First-principles data

According to DFT (PBEsol), MnFePd3Ni3 (space group Pmmm) (+0.8% uniaxial strain along [010]) has a magnetic moment per atom of 1.22 Bohr magnetons per atom. According to DFT (PBEsol), monoclinic Gd$_{2}$O$_{3}$ has a magnetic moment per atom of 2.80 Bohr magnetons per atom. At the DFT (LDA) level, CoRu (space group Pm) (+1.5% biaxial strain in the (001) plane) shows a magnetic moment per atom of 0.36 Bohr magnetons per atom. At the WC level, Al$_{3}$Co$_{2}$Sm (space group P6/mmm) (+0.5% biaxial strain in the (0001) plane) shows a magnetic moment per atom of 1.01 Bohr magnetons per atom. According to DFT (PBE), ZnMn (space group Pm$\bar{3}$m) (remark: not the ground state) has a magnetic moment per atom of 1.41 Bohr magnetons per atom. At the r2SCAN+rVV10 level, V$_{2}$NdBaO$_{5}$ (space group P4/mmm) (remark: doubtful) shows a magnetic moment per atom of 0.71 Bohr magnetons per atom. At the AM05 level, Pd$_{6}$FeMn (space group Fm$\bar{3}$m) shows a magnetic moment per atom of 1.08 Bohr magnetons per atom. At the DFT (PBEsol) level, CrWSb$_{2}$ (space group P$\bar{6}$m2) (on the lattice of WMoSb2) shows a magnetic moment per atom of 0.71 Bohr magnetons per atom. At the TPSS level, TaVTe$_{4}$ (space group P2/m) shows a magnetic moment per atom of 0.25 Bohr magnetons per atom. At the RPBE level, MnFe3 (space group P4/mmm) (+2% biaxial strain in the (110) plane, other dimensions held) shows a magnetic moment per atom of 2.00 Bohr magnetons per atom. At the DFT (r2SCAN) level, Sr3IrCr2O9 (space group C2/c) shows a magnetic moment per atom of 0.00 Bohr magnetons per atom. According to DFT (PBEsol), an ultrathin sheet of Fe$_{2}$AsCl has a magnetic moment per atom of 1.18 Bohr magnetons per atom. According to PBE+U, CaFeF4 (space group I4/mcm) has a magnetic moment per atom of 0.67 Bohr magnetons per atom. At the revPBE level, AgTiS2 (space group R3m) (on the lattice of AgZrS2) shows a magnetic moment per atom of 0.24 Bohr magnetons per atom. According to vdW-DF-cx, Mn$_{3}$TlAuO$_{8}$ (space group Cm) has a magnetic moment per atom of 0.62 Bohr magnetons per atom. According to DFT (PBE), La4Co2InGe4 (space group C2/m) has a magnetic moment per atom of 0.15 Bohr magnetons per atom. According to DFT (PBE), PdPtFe$_{2}$ (space group P4/mmm) has a magnetic moment per atom of 1.61 Bohr magnetons per atom. At the DFT (r2SCAN) level, Mo$_{2}$CoNaO$_{8}$ (space group P$\bar{1}$) shows a magnetic moment per atom of 0.00 Bohr magnetons per atom. At the DFT (PBE) level, Na2CoPb2 (space group #141) shows a magnetic moment per atom of 0.00 Bohr magnetons per atom. According to DFT (PBE), CoBa$_{2}$S$_{2}$Br$_{2}$ (space group I4/mmm) (spins alternating (110) planes) (remark: doubtful) has a magnetic moment per atom of 0.00 Bohr magnetons per atom. According to LAK, L12 Fe3Ga (space group Pm-3m) (-0.8% uniaxial strain along [001]) has a magnetic moment per atom of 1.87 Bohr magnetons per atom. According to DFT (PBEsol), AlCuCo (space group Imma) (at 8 GPa) has a magnetic moment per atom of 0.29 Bohr magnetons per atom. According to PBE+U, Fe$_{2}$BiMnO$_{6}$ (space group R3) (remark: not the ground state) has a magnetic moment per atom of 1.22 Bohr magnetons per atom. At the DFT (PBEsol) level, Sn$_{4}$VS$_{9}$Se (space group P3m1) (-2.4% biaxial strain in the (0001) plane) shows a magnetic moment per atom of 0.07 Bohr magnetons per atom.